Simulation summary

KCsO (space group No. 129) by TASK -> average electron effective mass 0.64 m_e